Relaxed structures from a DFT study of Nb on Si's site at the 30° Shockley partial in Si (Fd-3m)

They can include metastable forms and reference structures, such as a clean host or a free molecule. Learned potentials proposed many of the starting structures, and made any amorphous part.

The defect in the dipole's cell (NbSi575, charge +1), relaxed in r2SCAN:
576
Lattice="20.5541 -18.8822 0.9265 19.5229 18.8822 -0.7957 0 0 15.3992" pbc="T T T"
Si 11.993 9.029 -0.321
Si 27.571 9.817 -0.26
Si 16.501 5.888 -0.152
Si 25.385 6.668 -0.162
Si 25.364 9.018 -0.18
Si 14.227 9.826 -0.217
Si 14.245 12.2 -0.213
Si 16.553 3.532 -0.081
Si 23.229 3.53 -0.053
Si 23.175 5.882 -0.115
Si 18.726 6.668 -0.12
Si 18.706 9.025 -0.142
Si 20.93 9.806 -0.134
Si 20.938 12.163 -0.112
Si 23.158 12.947 -0.134
Si 16.491 12.963 -0.134
Si 16.541 15.324 -0.075
Si 23.191 15.304 -0.073
Si 21.021 2.74 -0.037
Si 18.786 16.109 -0.036
Si 12.381 -0.411 0.143
Si 18.919 -0.397 0.088
Si 14.554 0.389 0.072
Si 21.126 0.387 0.074
Si 12.423 -2.779 0.267
Si 25.751 -2.758 0.276
Si 28.088 -6.67 0.412
Si 10.289 -6.035 0.437
Si 10.284 -3.726 0.436
Si 30.324 -5.854 0.512
Si 30.337 -3.469 0.471
Si 8.05 -6.731 0.555
Si 5.876 -2.776 0.668
Si 32.596 -2.701 0.804
Si 5.951 -0.395 0.84
Si 3.787 0.407 0.924
Si 39.502 -0.401 1.025
Si 37.293 0.4 1.048
Si 32.784 -0.345 1.193
Si 4.064 2.761 1.154
Si 6.332 3.526 1.24
Si 6.377 5.89 1.318
Si 33.113 3.622 1.426
Si 33.137 5.957 1.483
Si 8.627 6.643 1.519
Si 10.877 9.832 1.58
Si 9.184 -0.625 1.716
Si 10.952 2.693 1.681
Si 30.91 2.891 1.699
Si 13.138 5.879 1.68
Si 28.687 6.753 1.655
Si 15.355 9.035 1.723
Si 28.684 9.082 1.654
Si 13.176 3.516 1.765
Si 26.541 3.552 1.817
Si 19.844 5.882 1.816
Si 26.502 5.904 1.759
Si 15.368 6.672 1.755
Si 22.061 6.665 1.81
Si 22.038 9.018 1.79
Si 17.589 9.812 1.777
Si 24.254 9.799 1.755
Si 24.253 12.148 1.774
Si 17.603 12.172 1.794
Si 19.834 12.954 1.819
Si 17.682 2.746 1.869
Si 24.346 2.747 1.876
Si 19.9 3.528 1.878
Si 19.882 15.311 1.88
Si 22.108 16.104 1.873
Si 15.601 -0.398 2.046
Si 22.258 -0.404 2.002
Si 28.816 -0.388 1.985
Si 11.246 0.366 2.039
Si 17.808 0.393 2.012
Si 24.454 0.393 1.986
Si 17.952 -16.12 2.076
Si 20.182 -15.324 2.064
Si 20.238 -12.966 2.145
Si 20.176 -3.537 2.121
Si 15.728 -2.751 2.132
Si 22.393 -2.756 2.131
Si 15.826 -12.152 2.201
Si 22.469 -12.183 2.164
Si 15.825 -9.804 2.23
Si 22.486 -9.823 2.197
Si 18.04 -9.024 2.192
Si 24.718 -9.046 2.246
Si 18.016 -6.672 2.182
Si 24.707 -6.684 2.228
Si 13.573 -5.9 2.245
Si 20.233 -5.891 2.174
Si 13.529 -3.548 2.195
Si 26.9 -3.536 2.236
Si 26.938 -5.899 2.308
Si 9.168 -2.884 2.328
Si 29.123 -2.716 2.314
Si 30.877 0.617 2.253
Si 29.201 -9.858 2.404
Si 11.389 -9.054 2.356
Si 11.377 -6.718 2.375
Si 31.453 -6.67 2.465
Si 6.942 -5.96 2.501
Si 6.96 -3.62 2.544
Si 33.698 -5.904 2.642
Si 33.745 -3.539 2.704
Si 7.25 0.362 2.694
Si 36.01 -2.772 2.793
Si 2.707 -0.408 2.834
Si 0.514 0.398 2.867
Si 36.277 -0.415 2.991
Si 34.113 0.394 3.04
Si 7.476 2.702 3.149
Si 34.202 2.767 3.289
Si 32.031 6.726 3.427
Si 9.747 3.429 3.537
Si 9.753 5.82 3.478
Si 11.995 9.024 3.532
Si 29.79 3.728 3.581
Si 29.792 6.035 3.57
Si 11.989 6.644 3.579
Si 14.233 9.808 3.64
Si 27.577 9.826 3.604
Si 14.322 2.737 3.732
Si 27.656 2.768 3.734
Si 16.495 5.889 3.701
Si 23.18 5.886 3.737
Si 18.723 6.668 3.732
Si 25.389 6.68 3.689
Si 18.705 9.026 3.708
Si 25.367 9.029 3.674
Si 20.93 9.808 3.718
Si 14.258 12.174 3.651
Si 20.941 12.166 3.737
Si 23.165 12.948 3.716
Si 16.497 12.951 3.725
Si 21.026 2.743 3.815
Si 16.547 3.53 3.773
Si 23.232 3.532 3.796
Si 16.553 15.309 3.789
Si 23.209 15.307 3.774
Si 18.791 16.104 3.822
Si 18.954 -0.395 3.934
Si 25.522 -0.404 3.944
Si 21.156 0.39 3.922
Si 27.69 0.401 3.876
Si 21.273 -16.119 3.979
Si 16.885 -15.311 4.029
Si 23.516 -15.325 4.012
Si 19.057 -2.749 4.035
Si 12.229 -0.426 4.05
Si 14.444 0.388 3.954
Si 16.921 -12.955 4.104
Si 23.576 -12.966 4.091
Si 19.14 -12.171 4.079
Si 19.147 -9.815 4.113
Si 21.371 -9.035 4.119
Si 21.35 -6.679 4.107
Si 16.905 -5.89 4.108
Si 23.576 -5.902 4.137
Si 16.849 -3.538 4.057
Si 23.523 -3.546 4.076
Si 12.416 -2.772 4.126
Si 25.743 -2.752 4.121
Si 25.818 -12.192 4.159
Si 12.511 -9.826 4.249
Si 25.844 -9.825 4.184
Si 14.716 -9.024 4.165
Si 14.694 -6.676 4.158
Si 28.084 -9.047 4.301
Si 28.093 -6.667 4.256
Si 10.244 -5.909 4.297
Si 30.331 -5.849 4.349
Si 10.225 -3.549 4.301
Si 30.347 -3.46 4.291
Si 8.043 -6.714 4.417
Si 5.915 -2.799 4.513
Si 32.635 -2.743 4.626
Si 6.121 -0.435 4.632
Si 3.909 0.388 4.732
Si 30.942 0.61 4.715
Si 33.002 -0.409 4.94
Si 39.512 -0.41 4.919
Si 37.332 0.399 4.957
Si 4.079 2.751 4.994
Si 6.343 3.515 5.073
Si 33.142 3.618 5.24
Si 6.385 5.883 5.159
Si 33.148 5.955 5.32
Si 30.948 2.858 5.39
Si 8.631 6.64 5.364
Si 10.875 9.836 5.428
Si 10.923 2.679 5.546
Si 13.128 5.868 5.536
Si 28.697 6.73 5.527
Si 28.691 9.065 5.518
Si 13.16 3.5 5.62
Si 26.54 3.551 5.65
Si 26.503 5.903 5.608
Si 15.361 6.664 5.611
Si 15.354 9.029 5.583
Si 22.037 9.017 5.642
Si 17.588 9.807 5.631
Si 24.253 9.796 5.61
Si 24.248 12.145 5.633
Si 29.003 -0.364 5.707
Si 17.689 2.748 5.718
Si 24.347 2.744 5.729
Si 19.906 3.529 5.73
Si 19.847 5.884 5.667
Si 22.064 6.665 5.662
Si 17.607 12.166 5.651
Si 19.837 12.952 5.671
Si 19.889 15.309 5.734
Si 22.118 16.105 5.719
Si 17.833 0.395 5.84
Si 17.966 -16.116 5.931
Si 20.19 -15.317 5.921
Si 15.636 -0.399 5.856
Si 22.253 -0.404 5.876
Si 24.449 0.391 5.863
Si 20.24 -12.96 5.996
Si 15.833 -12.15 6.044
Si 22.469 -12.175 6.016
Si 22.489 -9.815 6.047
Si 18.042 -9.023 6.043
Si 18.015 -6.671 6.035
Si 20.233 -5.891 6.026
Si 13.535 -3.553 6.044
Si 20.176 -3.537 5.972
Si 15.733 -2.752 5.975
Si 22.392 -2.757 5.982
Si 11.089 0.348 5.989
Si 15.827 -9.802 6.078
Si 24.723 -9.037 6.097
Si 24.716 -6.674 6.075
Si 13.578 -5.905 6.087
Si 26.922 -3.518 6.072
Si 29.157 -2.697 6.139
Si 11.39 -9.061 6.178
Si 11.38 -6.725 6.175
Si 26.951 -5.886 6.151
Si 29.203 -9.859 6.251
Si 31.449 -6.664 6.313
Si 9.141 -2.874 6.307
Si 6.935 -5.963 6.368
Si 6.941 -3.624 6.43
Si 33.699 -5.917 6.495
Si 33.751 -3.557 6.553
Si 36.008 -2.774 6.648
Si 2.768 -0.407 6.649
Si 7.084 0.391 6.647
Si 0.573 0.397 6.706
Si 36.226 -0.411 6.866
Si 34.052 0.425 6.889
Si 9.137 -0.621 6.959
Si 7.445 2.721 7.019
Si 34.191 2.781 7.13
Si 9.745 5.827 7.332
Si 32.04 6.724 7.267
Si 9.731 3.439 7.393
Si 29.851 3.558 7.382
Si 29.843 5.914 7.402
Si 11.984 6.648 7.43
Si 11.992 9.029 7.382
Si 25.392 6.666 7.541
Si 25.367 9.016 7.528
Si 14.229 9.817 7.496
Si 27.576 9.806 7.459
Si 14.251 12.187 7.515
Si 27.866 0.426 7.641
Si 14.332 2.736 7.579
Si 27.671 2.767 7.561
Si 16.552 3.534 7.621
Si 16.499 5.89 7.552
Si 23.18 5.881 7.591
Si 18.725 6.669 7.583
Si 18.705 9.026 7.562
Si 20.929 9.807 7.569
Si 20.936 12.164 7.592
Si 23.156 12.948 7.57
Si 16.496 12.955 7.576
Si 16.551 15.314 7.646
Si 23.189 15.305 7.631
Si 21.03 2.74 7.67
Si 23.241 3.528 7.65
Si 18.794 16.107 7.673
Si 21.288 -16.118 7.828
Si 12.378 -0.412 7.843
Si 18.927 -0.397 7.797
Si 25.655 -0.403 7.757
Si 14.551 0.389 7.773
Si 21.138 0.387 7.785
Si 16.884 -15.312 7.878
Si 23.529 -15.327 7.855
Si 23.582 -12.967 7.935
Si 19.14 -12.171 7.93
Si 16.844 -3.535 7.909
Si 23.536 -3.539 7.921
Si 19.053 -2.75 7.887
Si 16.92 -12.956 7.953
Si 25.824 -12.197 8.004
Si 19.15 -9.814 7.962
Si 25.847 -9.828 8.031
Si 14.713 -9.028 8.014
Si 21.374 -9.032 7.969
Si 14.685 -6.679 8.01
Si 21.357 -6.675 7.955
Si 16.897 -5.889 7.959
Si 23.584 -5.896 7.984
Si 12.422 -2.779 7.968
Si 25.764 -2.754 7.961
Si 12.499 -9.813 8.095
Si 28.085 -9.047 8.149
Si 28.092 -6.666 8.103
Si 10.288 -6.035 8.139
Si 10.282 -3.726 8.138
Si 30.34 -3.451 8.136
Si 30.328 -5.844 8.201
Si 8.053 -6.738 8.269
Si 5.873 -2.774 8.372
Si 32.63 -2.768 8.473
Si 5.946 -0.393 8.546
Si 3.78 0.407 8.633
Si 33.019 -0.446 8.786
Si 39.538 -0.407 8.756
Si 37.344 0.398 8.802
Si 4.061 2.761 8.857
Si 6.33 3.527 8.941
Si 6.376 5.891 9.018
Si 33.158 3.608 9.105
Si 33.15 5.947 9.163
Si 8.626 6.645 9.219
Si 30.967 2.832 9.305
Si 28.727 6.674 9.35
Si 10.874 9.84 9.279
Si 9.182 -0.624 9.416
Si 10.95 2.693 9.38
Si 13.136 5.879 9.381
Si 15.354 9.034 9.434
Si 28.705 9.03 9.361
Si 13.174 3.516 9.464
Si 26.574 3.538 9.496
Si 19.844 5.881 9.517
Si 26.52 5.892 9.461
Si 15.366 6.671 9.46
Si 22.061 6.664 9.511
Si 22.038 9.017 9.491
Si 17.586 9.812 9.482
Si 24.254 9.798 9.457
Si 24.253 12.147 9.477
Si 17.601 12.172 9.506
Si 19.832 12.954 9.525
Si 28.894 -0.408 9.627
Si 31.072 0.504 9.55
Si 17.682 2.744 9.569
Si 24.371 2.739 9.582
Si 19.9 3.527 9.578
Si 19.88 15.311 9.592
Si 22.107 16.106 9.579
Si 15.599 -0.4 9.746
Si 22.3 -0.404 9.706
Si 11.243 0.367 9.739
Si 17.805 0.392 9.712
Si 24.522 0.387 9.674
Si 17.966 -16.116 9.782
Si 20.191 -15.321 9.769
Si 20.242 -12.963 9.845
Si 20.184 -3.534 9.819
Si 15.727 -2.754 9.831
Si 22.406 -2.757 9.828
Si 15.836 -12.153 9.896
Si 22.472 -12.18 9.864
Si 15.827 -9.805 9.926
Si 22.489 -9.82 9.896
Si 18.044 -9.023 9.891
Si 24.722 -9.044 9.945
Si 18.019 -6.671 9.881
Si 24.711 -6.681 9.924
Si 13.572 -5.906 9.944
Si 20.238 -5.889 9.873
Si 13.527 -3.552 9.894
Si 26.91 -3.538 9.92
Si 26.945 -5.901 10.003
Si 9.168 -2.883 10.028
Si 29.142 -2.736 10.011
Si 29.2 -9.855 10.104
Si 11.393 -9.065 10.05
Si 11.376 -6.726 10.073
Si 31.446 -6.658 10.166
Si 6.942 -5.958 10.204
Si 6.959 -3.619 10.246
Si 33.688 -5.886 10.358
Si 33.718 -3.515 10.44
Si 7.251 0.364 10.394
Si 35.993 -2.766 10.499
Si 2.708 -0.407 10.552
Si 0.516 0.398 10.599
Si 36.237 -0.408 10.715
Si 34.049 0.382 10.796
Si 7.476 2.704 10.849
Si 34.203 2.76 10.99
Si 32.062 6.711 11.121
Si 9.747 3.431 11.236
Si 9.753 5.822 11.178
Si 11.991 9.029 11.232
Si 29.858 3.626 11.269
Si 29.841 5.976 11.298
Si 11.987 6.648 11.278
Si 14.226 9.821 11.346
Si 27.584 9.808 11.293
Si 14.319 2.736 11.431
Si 27.661 2.759 11.447
Si 16.494 5.886 11.401
Si 23.185 5.881 11.433
Si 18.721 6.667 11.431
Si 25.396 6.67 11.386
Si 18.705 9.025 11.409
Si 25.37 9.022 11.371
Si 20.929 9.808 11.417
Si 14.244 12.193 11.363
Si 20.942 12.166 11.438
Si 23.165 12.95 11.415
Si 16.486 12.963 11.43
Si 21.031 2.741 11.512
Si 16.545 3.527 11.471
Si 23.241 3.527 11.493
Si 16.531 15.324 11.5
Si 23.211 15.308 11.475
Si 18.775 16.107 11.527
Si 18.959 -0.397 11.627
Si 21.166 0.388 11.612
Si 27.73 0.379 11.555
Si 21.272 -16.118 11.687
Si 16.884 -15.309 11.731
Si 23.515 -15.325 11.716
Si 19.059 -2.751 11.733
Si 12.227 -0.429 11.748
Si 25.546 -0.44 11.669
Si 14.441 0.386 11.652
Si 16.922 -12.954 11.805
Si 23.575 -12.966 11.793
Si 19.142 -12.17 11.779
Si 19.149 -9.813 11.813
Si 21.374 -9.033 11.818
Si 21.354 -6.676 11.806
Si 16.905 -5.893 11.807
Si 23.583 -5.903 11.837
Si 16.849 -3.54 11.755
Si 23.531 -3.545 11.777
Si 12.416 -2.775 11.824
Si 25.768 -2.783 11.827
Nb 30.189 1.065 11.824
Si 25.817 -12.193 11.86
Si 12.509 -9.834 11.945
Si 25.842 -9.826 11.884
Si 14.718 -9.032 11.863
Si 14.693 -6.681 11.856
Si 28.081 -9.048 12.002
Si 28.086 -6.67 11.958
Si 10.245 -5.914 11.994
Si 10.225 -3.553 12
Si 30.335 -3.464 12.006
Si 8.047 -6.726 12.11
Si 30.317 -5.848 12.053
Si 5.915 -2.794 12.212
Si 32.559 -2.607 12.312
Si 6.127 -0.432 12.333
Si 3.918 0.389 12.437
Si 32.522 -0.186 12.51
Si 39.467 -0.407 12.638
Si 37.267 0.399 12.69
Si 4.081 2.753 12.696
Si 6.345 3.517 12.774
Si 33.162 3.66 12.943
Si 6.385 5.885 12.859
Si 33.161 5.986 13.035
Si 8.631 6.643 13.064
Si 10.874 9.841 13.128
Si 10.923 2.679 13.245
Si 13.127 5.868 13.234
Si 28.703 6.706 13.233
Si 28.695 9.05 13.204
Si 31.022 2.855 13.318
Si 13.16 3.501 13.318
Si 26.504 5.893 13.307
Si 15.36 6.663 13.309
Si 15.353 9.028 13.278
Si 22.038 9.016 13.337
Si 17.586 9.809 13.328
Si 24.253 9.796 13.304
Si 24.25 12.144 13.328
Si 17.605 12.169 13.347
Si 17.687 2.745 13.413
Si 24.349 2.744 13.427
Si 19.903 3.528 13.424
Si 26.551 3.538 13.376
Si 19.846 5.882 13.362
Si 22.063 6.663 13.355
Si 19.836 12.953 13.369
Si 19.886 15.311 13.43
Si 22.116 16.105 13.416
Si 15.634 -0.401 13.55
Si 17.831 0.393 13.531
Si 17.947 -16.117 13.64
Si 20.177 -15.319 13.625
Si 22.253 -0.407 13.565
Si 29.12 -0.345 13.637
Si 24.453 0.393 13.572
Si 20.235 -12.962 13.699
Si 22.465 -12.176 13.717
Si 15.846 -12.137 13.748
Si 22.487 -9.816 13.748
Si 18.047 -9.018 13.743
Si 18.018 -6.667 13.735
Si 20.235 -5.89 13.725
Si 13.534 -3.555 13.742
Si 20.178 -3.536 13.671
Si 15.732 -2.754 13.672
Si 22.396 -2.758 13.682
Si 11.092 0.348 13.688
Si 15.832 -9.793 13.781
Si 24.722 -9.038 13.798
Si 24.716 -6.674 13.779
Si 13.578 -5.908 13.786
Si 26.927 -3.518 13.796
Si 11.392 -9.068 13.877
Si 11.38 -6.73 13.873
Si 26.952 -5.888 13.858
Si 29.17 -2.706 13.882
Si 29.201 -9.857 13.953
Si 31.44 -6.657 14.013
Si 9.143 -2.874 14.005
Si 6.936 -5.961 14.056
Si 6.943 -3.623 14.123
Si 33.671 -5.854 14.187
Si 33.69 -3.468 14.24
Si 35.961 -2.744 14.345
Si 2.765 -0.407 14.345
Si 7.092 0.392 14.345
Si 0.569 0.397 14.399
Si 36.026 -0.372 14.551
Si 33.765 0.438 14.554
Si 9.143 -0.622 14.659
Si 7.449 2.722 14.718
Si 34.139 2.77 14.859
Si 9.747 5.828 15.031
Si 32.035 6.736 14.983
Si 9.734 3.44 15.092
Si 29.823 5.966 15.143
Si 11.985 6.649 15.129
Si 29.823 3.629 15.175
Si 14.333 2.736 15.277
Si 27.66 2.762 15.299
Si 27.782 0.409 15.406
Si 21.284 -16.118 15.527
Si 25.591 -0.41 15.489
Si 16.848 -15.321 15.582
Si 23.526 -15.327 15.554
Si 23.58 -12.968 15.635
Si 19.131 -12.176 15.633
Si 16.843 -3.534 15.608
Si 23.526 -3.544 15.627
Si 19.052 -2.75 15.585
Si 16.908 -12.962 15.66
Si 25.823 -12.199 15.704
Si 19.145 -9.818 15.664
Si 25.844 -9.83 15.732
Si 14.713 -9.024 15.717
Si 21.369 -9.036 15.67
Si 14.685 -6.676 15.71
Si 21.352 -6.679 15.657
Si 16.897 -5.887 15.659
Si 23.579 -5.901 15.687
Si 12.498 -9.804 15.802
Si 28.083 -9.05 15.851
